Formula; Case; Theory; Remark; Hf 4f7/2 relative binding energy (substrate line set to zero) [eV]; Initial-state component of the Hf 4f7/2 binding energy shift with respect to the substrate line [eV]; Final-state contribution to the Hf 4f7/2 core-level shift relative to the substrate peak [eV]
hydroxyl-terminated monoclinic HfO2 (-111) (terminal OH: 2.3 nm⁻², bridging OH: 2.3 nm⁻², H2O: 2.3 nm⁻²); "surface Hf atom (bonded to 6 O, and to N of the adsorbate; 1.9 Å below the adsorbate-free surface's top heavy atom) beside intact adsorbed Hf(NEtMe)4, at a coverage of 0.76/nm²"; r2SCAN ΔSCF on r2SCAN+rVV10 geometries; "its lab check passed, but had no case like this; at best metastable, as a reacted form is lower; a bond of the surface opens; less sure for a transition metal in a compound"; 0.10; 0.16; -0.06